Formula, Symmetry, Case, Functional, Result
VTiCN, R3m, -, PBEsol, volume 9.1 Å³ per atom
ordered Sc0.75Ga0.25N, R-3m, -, PBE0, calculated smallest direct gap 3.458 eV
Y4As3F3, P2/m, -, PBE, volume 23.5 Å³ per atom
MoTi2Cr2N5, R3m, in the ZrTi2Cr2N5 lattice, PBEsol, calculated band gap 0.00 eV